DFT results

AlMgLa4 in #12 by DFT (r2SCAN) => electrons per atom (filled shells, La 5d) 2.4, band centre from the Fermi level (filled shells, La 5d) -1.19 eV, electrons per atom (filled shells, La 4f) 0.1, band centre from the Fermi level (filled shells, La 4f) -0.73 eV, electrons per atom (filled shells, Al 3p) 2.0, band centre from the Fermi level (filled shells, Al 3p) -1.50 eV
Al2AuIr2CrTi2 in #115 by DFT (r2SCAN) => electrons per atom (filled shells, Ti 3d) 2.9, band centre from the Fermi level (filled shells, Ti 3d) -2.68 eV, electrons per atom (filled shells, Cr 3d) 5.2, band centre from the Fermi level (filled shells, Cr 3d) -1.92 eV, electrons per atom (filled shells, Ir 5d) 8.1, band centre from the Fermi level (filled shells, Ir 5d) -3.59 eV
ZrIr5 in Cmmm by DFT (r2SCAN) => electrons per atom (filled shells, Zr 4d) 3.1, band centre from the Fermi level (filled shells, Zr 4d) -3.41 eV, electrons per atom (filled shells, Ir 5d) 7.9, band centre from the Fermi level (filled shells, Ir 5d) -3.39 eV
Y6GaS4 in Cmcm by DFT (r2SCAN) => electrons per atom (filled shells, S 3p) 4.6, band centre from the Fermi level (filled shells, S 3p) -5.40 eV
Al9Au2Ba3 in #71 by DFT (r2SCAN) => electrons per atom (filled shells, Ba 5p) 5.9, band centre from the Fermi level (filled shells, Ba 5p) -13.86 eV, electrons per atom (filled shells, Au 5d) 9.6, band centre from the Fermi level (filled shells, Au 5d) -5.85 eV, electrons per atom (filled shells, Al 3p) 2.5, band centre from the Fermi level (filled shells, Al 3p) -3.16 eV
C14H20Cl2N2Na2O7S2 in C2 by r2SCAN+rVV10 => electrons per atom (filled shells, H 1s) 0.6, band centre from the valence band top (filled shells, H 1s) -5.48 eV, electrons per atom (filled shells, S 3p) 1.5, band centre from the valence band top (filled shells, S 3p) -6.95 eV, electrons per atom (filled shells, Cl 3p) 4.9, band centre from the valence band top (filled shells, Cl 3p) -2.99 eV
V6MnIn in Pm-3 by DFT (r2SCAN) => electrons per atom (filled shells, In 5p) 2.8, band centre from the Fermi level (filled shells, In 5p) -3.03 eV
Zr2EuLaO7 in #74 by DFT (r2SCAN) => electrons per atom (filled shells, La 5d) 1.1, band centre from the valence band top (filled shells, La 5d) -2.69 eV, electrons per atom (filled shells, La 4f) 0.2, band centre from the valence band top (filled shells, La 4f) -1.61 eV, electrons per atom (filled shells, Eu 5d) 1.1, band centre from the valence band top (filled shells, Eu 5d) -2.65 eV